{"formula": "rutile-phase TiO2", "case": "pseudomorphic (101) layer, equibiaxial strain +0.5%, crystal symmetry P21/c", "xc": "LDA", "remark": "not checked against measurements", "strain energy with respect to the stress-free structure [meV per formula unit]": 2.0, "average in-plane stress σ_avg (> 0 for tension) [GPa]": 2.0}
{"formula": "SnF4(001)", "case": "reaction Sn* + NH3(g) → Sn(NH3)* at a top Sn atom (originally bonded to 6 F), 1.65 nm² cell", "xc": "r²SCAN+rVV10", "remark": "not checked against measurements", "ΔE of ligand uptake [eV]": -1.49}
{"formula": "initially bare RuAl(110), after adsorbing 23.9 H per nm²", "case": "removal of one surface atom as AlH3(g), 1.00 nm² cell", "xc": "RPBE//r²SCAN+rVV10", "remark": "not checked against measurements; an upper bound; its electronic state is in doubt; r2SCAN+rVV10's magnetism here may be an artefact", "energy required for removal at the least strongly held site found, any ligands being taken from the surface [eV]": 4.59}
{"formula": "PH3 adsorbed on Cu(111)", "xc": "r²SCAN+rVV10//rev-vdW-DF2", "remark": "the same calculation in rev-vdW-DF2 missed its lab check on binding energies", "G_ads (harmonic), 10 Pa, 200 °C [eV]": 0.10, "G_ads (harmonic), 10 Pa, 300 °C [eV]": 0.31, "G_ads (harmonic), 10 Pa, 400 °C [eV]": 0.51}
{"formula": "B20 CoSi", "sg": "P2_13, #198", "case": "Ge(Si) defect", "xc": "PBEsol", "remark": "a doubtful electronic state; not checked against measurements", "minimum principal component of the elastic dipole tensor (positive = expansive) [eV]": 3.7, "intermediate eigenvalue of the elastic dipole tensor (positive for lattice expansion) [eV]": 3.7, "elastic dipole tensor, max. principal value (> 0 for expansion) [eV]": 4.6}
{"formula": "CCCCC on Si-terminated RhSi(011) in the MnP structure, indexed with b < a < c", "xc": "RPBE//rev-vdW-DF2", "remark": "the same calculation in rev-vdW-DF2 missed its lab check", "formation energy relative to CH4(g) and H2(g) [eV]": 11.53}
{"formula": "isolated Co adatom on strained Ni(111) (in-plane εxx = εyy = −1.5%)", "xc": "transition-state theory on RPBE", "remark": "not checked against measurements", "hopping rate per path in the easiest direction at 25 °C [s⁻¹]": 7.4e+10}
{"formula": "amorphous Al2O3 with 7.2 OH per nm²", "case": "bis(ethylcyclopentadienyl)ruthenium adsorbed on a full inhibitor layer of acetylacetone (enol) (bound by Hacac + OH* → C5H7O2* + H2O; 3.6 per nm²), 1.11 nm² cell", "xc": "transition-state theory on optB88-vdW//r²SCAN+rVV10", "remark": "not checked against measurements; crowded by its periodic images; one patch of a glass that a learned potential made; the slab has a lower form; with estimated vibrations", "Arrhenius parameter Ea of molecular desorption at 250 °C [eV]": 0.85, "log10[k_des,mol (s⁻¹)] at 150 °C": 8.1, "log10[k_des,mol (s⁻¹)] at 250 °C": 10.1, "log10[k_des,mol (s⁻¹)] at 350 °C": 11.4}
{"formula": "amorphous indium gallium zinc oxide with an atomic ratio of In:Ga:Zn = 5:1:6", "case": "Zn atom (bonded to 4 O; 3.70 Å from the defect) at an O vacancy (charge +2; the missing O was bonded to 2 In and 2 Zn; nearest metals Zn at 2.0 Å, Zn at 2.4 Å, In at 2.4 Å, In at 2.7 Å and Zn at 3.0 Å)", "xc": "HSE06 on r²SCAN geometries", "remark": "such values missed their lab check; a learned potential made the glass", "C_Q (e²qQ/h) of ⁶⁷Zn [MHz]": 21.9}
{"formula": "gaseous RhCp(C4H6)⁻", "case": "doublet, anion of: (butadiene)(cyclopentadienyl)rhodium", "xc": "ωB97X-D3(BJ)", "remark": "the ion is at best metastable", "center-to-ligand d_min(Rh–C) [Å]": 2.079, "longest Rh(center)–C(ligand) distance [Å]": 2.708, "C4H6-Rh-Cp angle [degrees]": 169}
{"formula": "coincidence interface of C54 TiSi2(001) with Ru(0001)", "case": "matched at 1:3 surface cells, rotated by 29.9°, Ru strained by 2% and 1.4%, with a the shortest axis and c the longest", "xc": "r²SCAN", "remark": "this method missed its lab check; an idealized interface", "work of adhesion, Wad [J m⁻²]": 4.92}
{"formula": "a-HfO2 slab with 6.7 surface OH per nm²", "case": "tricarbonyl(trimethylenemethane)ruthenium adsorbed on a full inhibitor layer of aniline (bound by aniline + OH* → C6H6N* + H2O; 4.2 per nm²), 1.19 nm² surface unit cell", "xc": "r²SCAN+rVV10", "remark": "one patch of a glass that a learned potential made", "minimum O(molecule)–H(inhibitor) distance [Å]": 2.53, "z-position of the precursor Ru relative to the top heavy atom of the undisturbed layer [Å]": 1.3, "q_Bader of the adsorbed molecule [e]": -0.01}
{"formula": "a-Ga2O3", "case": "O atom (neighbours Ga at 1.82 Å (which has 4 O), Ga at 1.82 Å (4 O); H at 1.94 Å; 1.94 Å from the defect) with the most spin in its sphere at interstitial H (charge 0; as H on metal; nearest metals Ga at 1.8 Å, Ga at 2.5 Å, Ga at 2.5 Å, Ga at 2.8 Å and Ga at 3.0 Å)", "xc": "r²SCAN", "remark": "a learned potential made the glass; this form is never the stable one in HSE06", "s-channel spin population in the atom's projector augmented-wave sphere [electrons]": 0.009, "spin-up minus spin-down p occupancy of the atom's PAW sphere [electrons]": 0.302}
{"formula": "4H-CSi", "case": "B(i) defect, total magnetic moment 1 μB for q = +2 and 0 μB for q = +1", "xc": "HSE06", "double donor level (+/2+) above Ev [eV]": 1.48, "double donor level (+/2+) below Ec [eV]": 1.66}
{"formula": "an isolated pair of neutral Si and Rh atoms", "case": "lowest electronic state found", "xc": "scalar-relativistic r²SCAN", "HOMO energy at 1.1 Å [eV]": -3.36, "HOMO energy at 1.2 Å [eV]": -3.54, "HOMO energy at 1.3 Å [eV]": -3.76, "HOMO energy at 1.4 Å [eV]": -3.97, "HOMO energy at 1.5 Å [eV]": -4.12, "HOMO energy at 1.6 Å [eV]": -4.24}
{"formula": "substitutional Cu at a lattice site 4.5 Å below the stepped Rh(211) surface", "xc": "RPBE on rescaled rev-vdW-DF2 geometries", "remark": "the same calculation in rev-vdW-DF2 missed its lab check on pure metals", "Cu-for-Rh substitution energy vs. solid copper and rhodium [eV]": 0.37}
{"formula": "surface reaction Zn(C2H5)2F(ads) + WF5(ads) → W(C2H5)F5(ads) + Zn(C2H5)F(ads) on W(110)", "xc": "harmonic transition-state theory on r²SCAN+rVV10//rev-vdW-DF2", "remark": "the same calculation in rev-vdW-DF2 missed its lab check on barriers; an adsorbate has partly split; a reactant or product has no intact minimum; further bonds break past the saddle", "log10 of the forward rate constant in s⁻¹ at 200 °C, per site at unit coverages": -0.2, "log10 of the forward rate constant in s⁻¹ at 300 °C, per site at unit coverages": 2.0, "log10 of the forward rate constant in s⁻¹ at 400 °C, per site at unit coverages": 3.6}
{"formula": "gaseous SiH3(NSi2H6)", "case": "name: trisilylamine (TSA)", "xc": "binary-encounter-Bethe (BEB) theory on Hartree-Fock orbitals with an ωB97M-V threshold", "remark": "not checked against measurements", "peak value of the total electron ionisation cross-section Q_ion [Å²]": 13.8, "electron energy E_max at peak ionization cross section [eV]": 66}
{"formula": "HfO4Zr", "sg": "Pc, #7", "case": "(H(i)–Mg(Hf)) defect complex, polar orthorhombic phase, Hf and Zr in alternate (001) planes, charge -1, atom: O with 1 H at 0.97 Å, 1 Mg at 2.13 Å, 1 Hf at 2.24 Å and 1 Zr at 2.31 Å, 1.0 Å from the defect", "xc": "PBEsol ΔSCF on r²SCAN geometries", "remark": "such values missed their lab check", "oxygen 1s core-electron binding energy minus its value at the same site in the defect-free lattice [eV]": 1.56, "O 1s XPS chemical shift vs. the mean of all oxygen sites in the defect-free crystal [eV]": 1.33}
{"formula": "underdense amorphous InGaZnO4 of density 4.75 g/cm³", "case": "O atom (bonded to 1 In, 1 Ga and 1 Zn; 3.38 Å from the defect) at interstitial H (charge +1; as a hydroxyl; nearest metals Ga at 2.4 Å, In at 2.6 Å, Zn at 2.8 Å, Ga at 3.2 Å and Zn at 3.3 Å)", "xc": "r²SCAN", "remark": "such values missed their lab check; a learned potential made the glass", "oxygen-17 quadrupolar coupling C_Q [MHz]": 5.23, "EFG asymmetry parameter η": 0.27}
{"formula": "gas-phase dissociation SiH2Et → SiHEt + H", "xc": "B2GP-PLYP-D3(BJ)//ωB97X-D3(BJ)", "remark": "not checked against measurements", "BDE at 0 K [eV]": 2.93}
{"formula": "3C-SiC (F-43m) with Te on 6.25% of the C sites (3.0×10²¹ cm⁻³)", "case": "periodic array of neutral dopants, at the undoped r2SCAN lattice, no spin-orbit coupling", "xc": "HSE06 on r²SCAN geometries", "remark": "not checked against measurements", "ΔE_VBM (doped minus undoped, host cores aligned) [eV]": 0.191, "band-unfolding weight of the VBM state [%]": 76, "Te-projected weight of the valence-band edge [%]": 22, "energy shift of the bottom of the conduction band on doping, with the cores of the host atoms lined up [eV]": -0.505, "unfolded spectral weight of the conduction band minimum [%]": 97, "Te character at the bottom of the conduction band [%]": 7.4}
{"formula": "pair of neutral Na and Zn atoms in vacuum", "case": "head-on impact, CM-frame energies, lowest electronic state obtained", "xc": "scalar-relativistic LDA", "remark": "not checked against measurements", "apsis of the collision at 1 eV [Å]": 2.073, "apsis of the collision at 3 eV [Å]": 1.774, "apsis of the collision at 10 eV [Å]": 1.408, "apsis of the collision at 30 eV [Å]": 1.122, "apsis of the collision at 100 eV [Å]": 0.868, "apsis of the collision at 300 eV [Å]": 0.644}
{"formula": "gaseous WMe6", "case": "name: hexamethyltungsten", "xc": "binary-encounter-Bethe (BEB) theory on Hartree-Fock orbitals with an ωB97M-V threshold", "remark": "not checked against measurements; Hartree-Fock's electronic state may differ from DFT's", "peak value of the total electron ionisation cross-section Q_ion [Å²]": 23.4, "electron energy E_max at peak ionization cross section [eV]": 72}
{"formula": "A-La2O3", "case": "F(O) defect, lattice site of multiplicity 1 and Wyckoff letter a, bonded to 6 La and 6 O, bond lengths averaging 2.94 Å", "xc": "HSE06", "remark": "r2SCAN misplaces the host's 4f levels; a less sure level; may be too shallow; the host's gap may be too narrow; this method missed its lab check", "donor level (0/+) above Ev [eV]": 4.89, "donor ionization energy (0/+) [eV]": 0.39}
{"formula": "Pd2Si", "sg": "P-62m", "case": "r2SCAN structure", "xc": "LAK + Boltzmann transport with a constant relaxation time", "remark": "the same calculation in r2SCAN missed its lab check on Hall coefficients for a constant mean free path; the mean Hall coefficient's sign depends on the scattering that is assumed", "ordinary Hall effect (OHE) coefficient in a weak a-axis magnetic field at 295 K (negative for electrons) [×10⁻¹⁰ m³/C]": 2.46, "ordinary Hall coefficient R0 in the low-field limit (T = 295 K, H ∥ c, negative for electrons) [×10⁻¹⁰ m³/C]": -6.50, "directional mean of the ordinary Hall coefficient for ωcτ ≪ 1 at 295 K (RH < 0 for electrons) [×10⁻¹⁰ m³/C]": -0.528}
{"formula": "SSn3Zr5", "sg": "P6_3/mcm, #193", "case": "at the r2SCAN equilibrium geometry", "xc": "r²SCAN + spin-orbit coupling", "(ρ₀λ)_a, constant mean free path [×10⁻¹⁶ Ω m²]": 45.4, "ρ₀λ product along c (constant mean free path approximation) [×10⁻¹⁶ Ω m²]": 20.5, "resistivity-mean free path product ρλ in the constant-λ approximation (from the orientationally averaged conductivity) [×10⁻¹⁶ Ω m²]": 32.3}
{"formula": "[La(H2PO4)(H2O)8]²⁺ dissolved in water", "case": "tricapped trigonal prismatic, singlet, ligand bound by 1 phosphoryl O, protonated at phosphoryl O ×2; ligand, in any protonation state: phosphate", "xc": "ωB97M-V/SMD//B3LYP-D4 with no outer waters", "Wiberg bond order from La to the ligand's phosphoryl O": 0.35, "minimum lanthanum–water Wiberg bond index": 0.23, "maximum La–OH₂ Wiberg bond index": 0.25}
{"formula": "Y–Ti co-doped polar o-phase Hf0.5Zr0.5O2 (Pca2_1) with Y on 12.5% and Ti on 6.25% of cation sites, compensated by vacancies on 3.12% of O sites", "case": "stress-free, Hf13Zr13Y4Ti2O62 SQS supercell, one configuration", "xc": "r²SCAN", "mean static dielectric constant at fixed strain": 25.3, "ε11^S (static, a = long axis)": 21.7, "static dielectric tensor component ε22 at constant strain": 26.2, "static k value along the polar c axis at fixed strain": 28.0}
{"formula": "Nb", "sg": "Im-3m, #229", "case": "C hopping between interstitial positions, highest saddle point along the three-dimensional migration path, C with 4 Nb in its first coordination shell", "xc": "r²SCAN", "remark": "rough, from a coarse k-mesh", "relaxation volume [Å³]": 10.0}
{"formula": "amorphous In-Ga-Zn oxide (In:Ga:Zn = 10:1:1)", "case": "In atom (bonded to 5 O; 2.86 Å from the defect) at interstitial H (charge +1; as a hydroxyl; nearest metals Zn at 2.4 Å, In at 2.6 Å, Ga at 2.6 Å, In at 2.7 Å and In at 2.8 Å)", "xc": "r²SCAN", "remark": "not checked against measurements; a learned potential made the glass; without the cell's charged background, about 0.2 eV higher per unit of positive charge; with the core hole its sign may differ", "In 1s XPS binding energy shift (initial-state approximation) referenced to the mean of all In sites in the defect-free film [eV]": 0.10, "initial-state ΔBE(In 1s) vs. the same atom without the defect [eV]": 0.15}
{"formula": "TiB2", "sg": "P6/mmm", "case": "Co on Ti's site, rich limits set by the pure elements or spontaneous vacancies, ignoring other compounds", "xc": "r²SCAN", "remark": "not checked against measurements; may not be converged with the cell's size", "heat of solution of bulk cobalt at the Ti-rich limit [eV]": 4.38, "heat of solution of bulk cobalt at the B-rich limit [eV]": 1.01}